First-principles data

With r2SCAN, we obtain for a Ga atom (bonded to 4 O at 1.82 to 1.94 Å) in InGaZnO4 (amorphous, low density, 4.75 g/cm³) (defect-free, quenched sample 8) (remark: such values missed their lab check; a learned potential made the glass) a nuclear quadrupole coupling constant C_Q of ⁷¹Ga of -24.6 MHz and a ηQ of 0.87.